BiMgNa in P4/nmm, No. 129 by HSEsol => formation enthalpy -0.51 eV per atom
Li3SbO4 in P2/c, No. 13 by hybrid DFT (HSE06) => formation enthalpy -1.89 eV per atom
SrTeO3 in R3c by r²SCAN+rVV10 => formation enthalpy -2.09 eV per atom
orthorhombic TlBr by DFT-PBE => formation enthalpy -0.86 eV per atom; vs measured: TlBr (Pm-3m): formation enthalpy -173.2 kJ/mol (298.15 K)
Ti2LiB6 in P6/mmm, No. 191 by DFT-PBE => formation enthalpy -0.69 eV per atom
BeMg2N2 in P21/c, No. 14 by DFT (r2SCAN) => formation enthalpy -0.97 eV per atom
YSeCl in Pnma, No. 62 by r²SCAN+D3 => formation enthalpy -2.38 eV per atom
erniggliite (SnTl2As2S6) by rev-vdW-DF2 => formation enthalpy -0.35 eV per atom